Computed values

InGaZnO4 (IGZO) in P2/m, N interstitial defect, Ga and Zn ordered in rows, charge +1, spin 1, about Cs symmetry, nucleus: O with 2 Ga at 1.87 to 2.06 Å and 2 Zn at 1.98 to 1.99 Å, 3.57 Å from the atom with the most spin / DD-PBE0 on HSE06 geometries (remark: this charge is never the stable one) / ¹⁷O hyperfine coupling (Axx + Ayy + Azz)/3: -3.26 MHz / uniaxial hyperfine constant b of the oxygen-17 nucleus (A∥ = a + 2b): -1.26 MHz / e²qQ/h for ¹⁷O: -2.56 MHz / N↑ − N↓ in the atom's Voronoi cell: 0.015 electrons
clean Ru(0001), tetrakis(ethylmethylamido)hafnium adsorbed on a full inhibitor layer of bis(dimethylamino)dimethylsilane (bound by SiMe2(NMe2)2 → SiC6H17N2* + ½ H2; 1.9 per nm²), surface cell area 1.57 nm² / r2SCAN+rVV10 / minimum interatomic distance between Hf of the adsorbed molecule and H of the inhibitor layer: 3.20 angstrom / h(Hf) of the precursor above the uppermost heavy atom of the unperturbed layer: 2.5 angstrom / Bader charge of the adsorbate: 0.00 e
ZnO (zinc oxide), N dopant on an O site, charge +1, spin 1, about C1 symmetry, nucleus: Zn with 3 O at 1.92 Å and 1 N at 2.19 Å, 2.19 Å from the atom with the most spin, mean of 2 alike / HSE06 (remark: this charge is never the stable one) / ⁶⁷Zn electric quadrupole coupling e²qQ/h: 47.2 MHz / asymmetry parameter of the electric-field-gradient (EFG) tensor: 0.07 / N↑ − N↓ in the atom's Voronoi cell: 0.051 electrons / integrated s spin density inside the atomic PAW sphere: -0.011 electrons / p-projected spin magnetization within the atom's PAW sphere: 0.015 electrons / d-orbital spin population in the atom's PAW sphere: 0.042 electrons
added copper atom in borosilicate glass with B:Si = 4:15, charge state 0, averaged over the lowest-energy site in each cell / r²SCAN (remark: the glass is a bond-switching model) / Bader charge on the Cu atom: 0.18 e / net magnetic moment (spin): 1 Bohr magnetons
an O vacancy near the interface of amorphous ZrO2 on amorphous SiO2, 3.1 Å into the amorphous SiO2 from interface 1, at a site bonded to 2 Si / HISS (remark: one site in one model; the same calculation in HSE06 missed its lab check) / spacing of the (q/q−1) and (q+1/q) charge transition levels, U_eff = ε(q/q−1) − ε(q+1/q), at q = +1: -1.13 eV
O vacancy with added N near the amorphous Al2O3/amorphous InGa3Zn2O8 interface, 4.9 angstroms inside the InGa3Zn2O8 (amorphous) from interface 1 / HSE06 (remark: one site in one model) / total spin magnetisation in charge state -1: 0.00 Bohr magnetons / shortest bond distance from the N atom, to a neighbouring Ga, charge state -1: 1.887 angstrom / intrinsic atomic orbital charge, N atom, q = -1: -1.10 e
product-side complex on the gas-phase abstraction pathway from TiCl4 + H to TiCl3 + HCl, S = 1/2 / ωB97X-D3(BJ) / ΔS with respect to the free reactants at 298 K and 1 bar: -63.7 J/(mol K) / sum of Hirshfeld charges on the atoms of the first reactant: -0.16 e / excess of spin-up over spin-down electrons on the first reactant's atoms: 0.99
the gas-phase dissociation SiFCl2I⁻ → SiFCl2 + I⁻ / ωB97M-V//ωB97X-D3(BJ) (remark: not checked against measurements) / dissociation energy at 0 K: 1.35 eV
otherwise clean Ge(001)-2×1 under −1.5% in-plane strain, reaction BH2* → BH* + H* (decomposition of an adsorbed fragment; the group's H moves to a surface Ge atom that is three or more bonds from its site, and its B atom bonds to a surface Ge atom that is two bonds from its site) at the two atoms of one dimer (Ge-BH2 and Ge-H), 2.48 nm² supercell / RPBE//r2SCAN+rVV10 (remark: not checked against measurements; a state with two lone dangling bonds may have a lower, spin-polarized form; the surface rearranged as it relaxed) / net energy change on reaction, ΔE: 0.84 eV
gaseous Nb(NtBu)F⁺, doublet, cation of: (tert-butylimido)fluoroniobium / ωB97X-D3(BJ) / Hirshfeld charge of the niobium atom: 1.15 e / Hirshfeld charge q(NtBu): 0.05 e / Hirshfeld charge of the fluorine atom: -0.20 e / spin population (Hirshfeld) of the niobium atom: 1.02 / net spin on the NC(CH₃)₃ ligand by Hirshfeld partitioning: -0.03 / spin population (Hirshfeld) of the fluorine atom: 0.01
Si–N bond scission by aqueous HF/HCl in the SiN_x model cluster Si(NH2)2F-NHSiH3, 3 extra explicit H2O, [preassociated etchant] = 1 M, associative mechanism / LC-ωPBE-D3(BJ)/SMD//B3LYP-D4 (remark: this method missed its lab check) / Gibbs energy ΔG at 25 °C of the third intermediate (an adduct) referenced to infinitely separated reactants: -74.3 kJ mol⁻¹ / Gibbs free energy of the fourth transition state (2 H transfers) relative to the separated reactants at 25 °C: -64.6 kJ mol⁻¹ / ΔG of adduct intermediate IM4 with respect to the separate reactants at 25 °C: -149.2 kJ mol⁻¹ / free-energy difference at 25 °C (fifth transition state, with Si–N cleavage, minus separated reactants): -110.2 kJ mol⁻¹ / Gibbs free energy of the product complex relative to the separated reactants at 25 °C: -125.9 kJ mol⁻¹
SiClF* → SiF* + Cl* step on the Ni-terminated δ-Ni2Si(100) slab (axes b < a < c) / rev-vdW-DF2 (remark: not checked against measurements) / reaction energy for separately adsorbed reactants and products: -0.07 eV
O vacancy in a sandwich of amorphous Ta2O5 between TiN(001) electrodes, interface #1, 7.4 Å from the electrode's outermost atomic layer, in amorphous Ta2O5, CN = 2 (Ta), 8.6×10¹³/cm² / LAK (remark: one site in one model; the oxide holds a little charge at the Fermi level) / defect charge state q at the Fermi level of the electrode: 0.00 e
gas-phase ion-pair formation e⁻ + Cu(OMe) → Cu⁻ + OCH3⁺ (rearranged) + e⁻ / ωB97M-V//ωB97X-D3(BJ) (remark: not checked against measurements) / Eth (thermochemical, 0 K): 8.55 eV
reaction MoH2(EtCp)2(g) + 14 H2O2(g) → Mo(s) + 14 CO2(g) + 24 H2(g) / ωB97M(2) with measured sublimation enthalpies (remark: the same calculation in ωB97M-V missed its lab check) / change in enthalpy on reaction, ΔH, at 298 K: -38.86 eV
gas-phase reaction Ru(C2H5)Cp(CO) + cyclo[NHSiH2NHSiH2] → RuH(cyclo[NSiH2NHSiH2])(C2H5)Cp(CO), second reactant: a molecular model of a silazane ring of two Si; surface modeled: silicon nitride / PW6B95-D3(BJ)//ωB97X-D3(BJ) (remark: not checked against measurements; a structure keeps a stray imaginary mode; a species has a lower, rearranged form) / enthalpy change from reactants to products at 298 K: 55.5 kJ mol⁻¹
TiAl3 (titanium trialuminide) in I4/mmm, C interstitial defect, lowest-energy site, C coordinated by 4 Al and 2 Ti, C from CH4 with H2 as by-product / r²SCAN (remark: not checked against measurements) / solution energy E_sol excluding zero-point energy: 1.70 eV / ZPE-corrected solution energy: 1.15 eV
cubic scandium oxide, W dopant on a Sc site, 8a site, CN = 6 (O), d_avg = 2.12 Å / G0W0@r2SCAN + r2SCAN relaxation energies (remark: spin-orbit coupling matters here, and is left out; less sure for a partly filled d or f shell; the host's gap may be too narrow; not converged with the cell's size; not checked against measurements) / transition level ε(2+/3+) measured from the VBM: 2.75 eV
clean Si-Co-Si trilayer-terminated CoSi2(111), C atom (bonded to 3 H and N; one of 4 alike) of intact adsorbed Hf(NEtMe)4, surface concentration Γ = 0.91 nm⁻² / RPBE ΔSCF on r2SCAN+rVV10 geometries (remark: not checked against measurements) / core-level C 1s binding-energy shift (relative to C bonded to 3 H and N in gaseous Hf(NEtMe)4, after adding the adsorbate-free surface's work function): -0.22 eV
the gas-phase dissociative electron attachment e⁻ + InMe2(SiCl3) → InMe2 + SiCl3⁻ / ωB97M-V//ωB97X-D3(BJ) (remark: not checked against measurements) / Eth (thermochemical, 0 K): -0.16 eV
Ni(CH2CHCH) adsorbed on the mixed aluminum/nickel-terminated (110) face of NiAl already carrying 12.8 aluminum adatoms per square nanometer, supercell area of 0.94 nm² / rev-vdW-DF2 (remark: this method missed its lab check on clean surfaces) / formation energy relative to Ni(s), CH4(g) and H2(g): 2.40 eV / ΔE_ads relative to the clean surface (positive = weaker adsorption): -1.46 eV
α-quartz silica in P3221, Cr dopant on a Si site, most favourable atomic arrangement for each defect charge / HSE06 (remark: the supercell may bias an open shell's anisotropy; not checked against measurements) / strain derivative of the defect formation energy, dE_f/dε, for biaxial tension in the (001) plane, q = -1, EF at the VBM: -85 meV/% / strain sensitivity of the defect formation energy under [100] uniaxial tensile stress, signed minimum over orientations (q = -1, Fermi level at VBM): -58 meV/% / upper limit over orientations of the formation energy vs. tensile strain slope, uniaxial stress along [100], charge -1, Fermi energy at the valence band edge: -6 meV/%
the gas-phase dissociative electron attachment e⁻ + Ru(acac)2(CO)2 → Ru(acac)(CO)2 + acac⁻, acac: acetylacetonato / B2GP-PLYP-D3(BJ)//ωB97X-D3(BJ) (remark: not checked against measurements) / Eth (thermochemical, 0 K): 0.43 eV
fragmentation of an isolated ZnH(CF3) molecule into ZnH⁻ and CF3 upon electron attachment / PBE0-D3(BJ)//ωB97X-D3(BJ) (remark: not checked against measurements) / Eth (thermochemical, 0 K): 2.19 eV